Computed values

Within PBE+D3(BJ), an In atom occupying a W lattice site (In_W) in 2H-tungsten diselenide (space group P63/mmc) (sublattice concentration 1/8) (remark: doubtful: the moment doesn't fit the electron count, so bands are partly filled on this k-mesh) is found to have a total spin magnetic moment of the cell of 0.663 Bohr magnetons and a maximum local spin moment of 0.071 Bohr magnetons.